Within HSE06, a $\mathrm{Mn_{Ti}}$ center in antiferrodistortive SrTiO$_3$ (charge -2, spin 5/2, about Ci symmetry, nucleus: O with 1 Ti at 1.81 Å, 1 Mn at 2.08 Å and 4 Sr at 2.66 to 2.85 Å, 2.08 Å from the atom with the most spin, mean of 6 alike) (remark: some of the distortion may be the host's own; the sign means little, as η is near 1) is found to have an e²qQ/h for ¹⁷O of -0.29 MHz and an EFG asymmetry parameter η of 0.93.
Within PBE0-D3(BJ)/SMD//B3LYP-D4, the reaction of SiF$_3$-SiH$_3$ with H$_2$O$_2$/NH$_3$ in water (Si-Si bond oxidation, silicon cluster model) (3 additional explicit water molecules, 1 M preassociated etchant, stepwise oxidation) (remark: this method missed its lab check) is found to have a free energy of the pre-reaction complex with respect to the isolated reactants at 25 °C of 31.5 kJ mol⁻¹, a G$_{rel}$ of the 1st TS (forming Si–O bond, 25 °C, zero at separated reactants) of 36.2 kJ mol⁻¹, a Gibbs free energy of the first intermediate (adduct) relative to the separated reactants at 25 °C of 31.2 kJ mol⁻¹, a relative free energy at 25 °C of the adduct formed as the second intermediate, with the sum of the isolated reactants set to zero of -16.2 kJ mol⁻¹, a TS3 ΔG relative to infinitely separated reactants, Si-O bond formation, Si-Si bond cleavage, O-O bond cleavage and H transfer, 25 °C of 5.9 kJ mol⁻¹ and a G(product complex) − G(separated reactants) at 25 °C of -546.7 kJ mol⁻¹.
The band of the O-H stretch of OH bonded to Si (one mode per cell) at the reacting site after the step O-SiMe3* + SiH2Cl2 → O-SiH2Cl* + SiMe3Cl (earlier: SiMe3(NMe2) binds at O-H and loses NMe2 as HNMe2) on hydroxylated α-cristobalite SiO$_2$(101) (single silanols, 4.9 OH/nm²) (1.6 nm² supercell) was studied in rev-vdW-DF2 (remark: the product may have lower forms), where its average length of the stretching bonds equals 0.971 angstrom.
An ordered monolayer of the carboxylic acid C13H10O2 (R-COOH → RCOO* + H*, R = biphenyl-4-yl, H* on a surface anion) on bare wurtzite ZnO(10-10) was studied in r2SCAN+rVV10 on rev-vdW-DF2 geometries (remark: not checked against measurements; a small difference, which magnifies errors), where its differential reaction energy per molecule from 2.39 to 2.98 molecules/nm² (negative = favorable) equals -3.5 eV and its differential reaction energy per molecule from 2.98 to 3.98 molecules/nm² (negative = favorable) equals -2.2 eV.
Within DD-PBE0 on HSE06 geometries, a $\mathrm{Au_{Al}}$ center in sapphire (Al$_2$O$_3$) (charge -1, spin 1/2, about C1 symmetry, nucleus: O with 3 Al at 1.81 to 1.93 Å and 1 Au at 2.05 Å, 2.05 Å from the atom with the most spin) is found to have a ¹⁷O isotropic hyperfine coupling constant of -47.2 MHz, an A$_{dip}$(¹⁷O) (A∥ = A$_{iso}$ + 2A_dip) of -19.5 MHz and a local spin population from Voronoi analysis of 0.105 electrons.
Within HSE06 ΔSCF on r2SCAN+rVV10 geometries, an N atom (in C12H33HfN4; bonded to H, 2 C and Hf; donating an H bond to O) of reacted Hf(NEtMe)4 (turned into C12H33HfN4 (with H from the slab, on O)) on (111) facet of In$_2$O$_3$ in the bixbyite structure, hydroxylated to 3.4 bridging OH per nm² (0.56 nm⁻² coverage) (remark: its lab check passed, but had no case like this; other products may be lower) is found to have a N 1s BE (vs. E$_{vac}$ of the adsorbate-free surface, one-point calibration to experiment) of 404.15 eV.
Within GGA-PBEsol, the band of the rock of CH3 bonded to Si (the 2nd highest in wavenumber of 3 such; one mode per cell) at the reacting site before the step O-H* + O-SiMe2(NMe2)* → (O)2SiMe2* + HNMe2 (earlier: SiMe2(NMe2)2 binds at O-H and loses NMe2 as HNMe2) on amorphous InGaZnO4 with 6.9 OH per nm² (1.2 nm² cell) (remark: not checked against measurements; one small patch, and a learned potential made the glass) is found to have an infrared intensity I$_⊥$ (per cell, field perpendicular to the surface plane) of 0.0 km/mol.
The $\mathrm{C_{i}}$–$\mathrm{N_{Si}}$ pair in c-Si (overall spin moment 0 μB when the defect charge is +1, 1 μB when it is 0) was studied in HISS (remark: the carrier changes its orbital on the way; such barriers missed their lab check, and real ones can be far lower), where its classical hole capture barrier at charge 0 from the configuration coordinate diagram equals 0.18 eV and its nonradiative hole capture barrier in the Marcus approximation, charge state 0 before capture equals 0.16 eV.
The $\mathrm{Zn_{Ga}}$–$\mathrm{Fe_{Ga}}$ pair in hexagonal GaN (charge -1, spin 5/2, about Cs symmetry, nucleus: Ga with 4 N at 1.94 to 1.95 Å, 3.19 Å from the atom with the most spin, mean of 2 alike, the lower in isotropic coupling's size of 2 such) was studied in HSE06, where its nuclear quadrupole coupling constant (NQCC) of gallium-69 equals -1.87 MHz, its EFG asymmetry parameter η equals 0.78, its local spin population from Voronoi analysis equals 0.008 electrons, its spin-up minus spin-down s occupation in the atom's PAW sphere equals 0.002 electrons, its local p-channel spin population (PAW-sphere projection) equals 0.004 electrons and its d-projected spin magnetization within the atom's PAW sphere equals 0.004 electrons.
Within RPBE on rescaled r2SCAN geometries, a freestanding 1.28-nm-thick (0001)-oriented thin film of hexagonal WC (space group P-6m2) (thickness 9 atomic layers, two W-terminated surfaces, plus an ordered top-side F adlayer, areal density 6.8 at./nm²) (remark: not checked against measurements) is found to have an E$_{ads}$ per F atom (vs. ½ F$_2$, negative = exothermic, ZPE excluded) of -3.45 eV.
Na migration by the vacancy mechanism in RhAl (space group Pm-3m) (on Rh's site, paired with a vacancy of Rh) was studied in optB86b-vdW on r2SCAN geometries (remark: the same calculation in r2SCAN missed its lab check; an upper bound), where its Q at fixed vacancy concentration equals 3.20 eV.
A $\mathrm{Pd_{Ti}}$ center in rutile TiO$_2$ (space group P4$_2$/mnm) (charge +1, spin 1/2, about C1 symmetry, nucleus: Ti with 6 O at 1.80 to 2.16 Å, 2.16 Å from the atom with the most spin) was studied in PBEsol on HSE06 geometries (remark: not checked against measurements; a lower, rearranged state exists; the sign means little, as η is near 1), where its ⁴⁷Ti QCC equals -23.3 MHz.
Within DD-PBE0 on HSE06 geometries, the $\mathrm{O_{i}}$–$\mathrm{Nb_{Zr}}$ pair in monoclinic ZrO$_2$ (charge -2, spin 1/2, about C1 symmetry, nucleus: Nb with 8 O at 2.04 to 2.39 Å, part of the defect and with the most spin) (remark: not checked against measurements) is found to have a nuclear quadrupole coupling constant for niobium-93 of 79.8 MHz.
Within r2SCAN+rVV10, a free-standing wurtzite (P6_3mc) AlN(10-10) slab with 6 cation layers (3×2 lateral cell (92 Å²), no adsorbates, 1 substitutional Sc at Al sites, dopants in the film centre) (remark: not checked against measurements) is found to have an ECN_av(Sc) of 4.0, an average Sc bond length of 2.045 angstrom, an average net Bader charge per Sc atom of 1.87 e and a mean per-bond change in bond vector at large distances from the dopants of 0.01 angstrom.
Within rev-vdW-DF2//r2SCAN+rVV10, the reaction Cl* + H* → HCl(g) (recombinative desorption) at two bonded surface atoms (Ga-Cl and P-H) on GaP(110), otherwise clean (1.25 nm² surface cell) (remark: r2SCAN+rVV10 missed its lab check on barriers) is found to have an energy barrier of 1.39 eV, an E$_a$,rev (from adsorbed products) of 0.26 eV and an overall activation energy (maximum energy increase from any state to any later state, including desorption) of 1.44 eV.
Within r²SCAN, a near-interface Ge2O≡Ge• center with added Cl in Al$_2$O$_3$/Ge(001) (0.2 Å inside the Ge from interface 2, where its bottom (001) surface meets Al$_2$O$_3$) (remark: one site in one model; the site was built around H, so may be tight; a lower structure may be missing; not checked against measurements) is found to have a dissociation energy for release of a free Cl atom, defect charge q = 0 in both initial and final states of 2.05 eV, a dissociation energy for release of a free Cl atom, defect charge q = -1 in both initial and final states of 1.41 eV, an E$_{bind}$ (isolated Cl atom reference, E$_F$ = E$_{VBM}$(Ge), > 0 if bound) of 1.99 eV, a BE relative to gas-phase atomic Cl (E$_F$ = (E$_C$ + E$_V$)/2 of Ge, positive = favorable binding) of 1.86 eV and a chlorine binding energy referenced to the free atom for a Fermi level at the germanium conduction band edge (positive when bound) of 1.73 eV.
Within r²SCAN, an O atom (bonded to 1 In and 2 Ga; 3.64 Å from the defect) at interstitial H (charge -1; as H on metal; nearest metals Ga at 1.8 Å, In at 1.9 Å, Zn at 3.0 Å, In at 3.4 Å and In at 3.4 Å) in amorphous In-Ga-Zn oxide (In:Ga:Zn = 3:1:1) (remark: not checked against measurements; a learned potential made the glass; usually not the lowest form at this charge; without the cell's charged background, about 0.2 eV higher per unit of positive charge; with the core hole its sign may differ) is found to have an initial-state O 1s binding energy relative to the average for oxygen in the defect-free film of -0.07 eV and a ΔE$_B$(O 1s, initial state) with respect to the same site in the defect-free cell of -0.28 eV.
Within r2SCAN with semicore states, an O atom (bonded to 3 Zn at 1.94 to 1.95 Å) in amorphous In-Ga-Zn oxide (In:Ga:Zn = 1:1:4) (defect-free, quenched sample 6) (remark: such values missed their lab check; a learned potential made the glass; the sign means little, as η is near 1) is found to have an oxygen-17 quadrupolar coupling C_Q of 2.10 MHz.
Al-for-Ni substitution at the (111) twin interface in MnP-type NiSi (Γ = 1/1.14 atoms/nm²) was studied in r²SCAN (remark: not checked against measurements; the cut leaves faces that lie above the crystal's plain ones), where its ΔW$_{sep}$ per solute atom (Rice-Wang), as-cleaved solute site, negative for embrittlement equals -0.58 eV, its ΔW$_{sep}$ (solute at its as-cleaved surface site) equals -0.08 J m-2 and its segregation energy at the free surface without solute redistribution after cleavage, zero at a substitutional site in bulk NiSi (negative = segregates) equals -1.91 eV.
Si$_2$H$_6$ on Si-terminated NiSi$_2$(111) with 8.7 Cl atoms per nm² preadsorbed (1.15 nm² surface supercell) was studied in rev-vdW-DF2 (remark: this method missed its lab check on clean surfaces; the surface itself rearranges), where its chemisorption or physisorption energy (negative if bound) equals -0.26 eV and its shift in adsorption energy vs. the clean surface (positive if weaker) equals 0.10 eV.
Within r2SCAN on HSE06 geometries, a $\mathrm{Pt_{Sn}}$ center in cassiterite (SnO$_2$) (charge +1, spin 1/2, about D2h symmetry, nucleus: Sn with 6 O at 2.06 to 2.11 Å, 3.73 Å from the atom with the most spin, mean of 4 alike) (remark: the isotropic part lacks core polarization) is found to have a ¹¹⁹Sn isotropic hyperfine parameter of 13.4 MHz and a ¹¹⁹Sn dipolar hyperfine coupling T (A∥ = a$_{iso}$ + 2T) of -0.23 MHz.
Within RPBE on r2SCAN geometries, Pd migration by the vacancy mechanism in MoC (space group P-6m2) (on C's site, paired with a vacancy of C) (remark: the same calculation in r2SCAN missed its lab check; an upper bound) is found to have a Q at fixed vacancy concentration of 1.94 eV.
Within r2SCAN+rVV10, Si(OEt)4 adsorbed on bare TiN(111), ending in Ti (coverage 0.68 per nm², intact) (remark: the slab's magnetism is unchecked; the slab's magnetism is probably much exaggerated; at best metastable, as a reacted form is lower in r2SCAN+rVV10) is found to have a shortest O-Ti bond length between adsorbate and surface of 2.10 angstrom, a largest change in Si-O bond length on adsorption of 0.080 angstrom and a largest change in C-O bond length on adsorption of 0.032 angstrom.
The reaction SiCl4 → SiCl3* + Cl* (dissociative adsorption) on Rh(111) clean surface (surface cell area 0.99 nm²) was studied in transition-state theory on rev-vdW-DF2//r2SCAN+rVV10 (remark: r2SCAN+rVV10 missed its lab check on barriers; its electronic state is in doubt; r2SCAN+rVV10's magnetism here may be an artefact), where its log10 of the surface reaction rate constant in s⁻¹, starting from the adsorbed state, at 300 °C equals 9.7 and its log10 of the surface reaction rate constant in s⁻¹, starting from the adsorbed state, at 400 °C equals 10.1.